Simulation summary

PBEsol on r2SCAN+rVV10 geometries predicts that a free-standing (001) slab of polar orthorhombic (Pca21) ZrO2 with 8 cation layers (polar axis along c, 1×2 supercell, 1 O²⁻ transferred from the negative to the positive surface per 53 Å²) (remark: not checked against measurements) has a difference in vacuum energy level, positively poled face minus negatively poled face of -0.41 eV. LDA on r2SCAN+rVV10 geometries gives a free-standing (101) slab of polar orthorhombic (Pca21) Hf0.5Zr0.5O2 with 4 cation layers (polar c axis, alternating Hf/Zr planes, (1×2) surface cell, 1 O²⁻ added to the positive face and as many removed from the negative face per 74 Å²) (remark: not checked against measurements; it may have no barrier to the lower form; only metastable) a difference in vacuum energy level, positively poled face minus negatively poled face of 0.03 eV. LDA on r2SCAN+rVV10 geometries gives a freestanding (0001)-oriented film of wurtzite GaN (P63mc, 6 cation layers thick) (2×2 surface unit cell, area 35 Å², 2 F⁻ added to the positively charged face and an equal number of H⁺ to the negatively charged face) (remark: not checked against measurements; unsure, as the film's gap is nearly or fully closed in r2SCAN+rVV10; sensitive to the arrangement of H) a difference in vacuum energy level, positively poled face minus negatively poled face of -0.56 eV. PBEsol on r2SCAN+rVV10 geometries gives a freestanding (0001)-oriented film of wurtzite ZnO (P63mc, 6 cation layers thick) (2×2 lateral cell of 36 Å², positive face decorated with OH⁻ and negative face with H⁺, 2 per face per cell) (remark: not checked against measurements; sensitive to the arrangement of H) a difference in vacuum energy level, positively poled face minus negatively poled face of -0.44 eV.